Calculated properties

Formula	Symmetry	System	Method	Calculated band gap [eV]	experiment
orthorhombic Ir2C	#58	-	r²SCAN+rVV10	0.0	-
tetragonal RbNa2NbO4	#121	-	DD-r²SCANH	7.8	-
TiNb5W2Al4	I4mm	-	r²SCAN+SOC	0.0	-
IrGaAl2	Cmcm	on the lattice of CoGaAl2	HSE06	0.0	-
monoclinic HfTeSe	#12	at 4 GPa	HSE06+D3(BJ)	0.0	-
tetragonal ZrTa3Ge2	#107	-	MVS	0.0	-
rhombohedral HgAsP	#160	-	HSE06	0.6	-
rhombohedral ordered ZnS0.5Te0.5	#160	-	PBE0-1/3	2.5	ZnS0.5Te0.5 (alloy): band gap 2.36 eV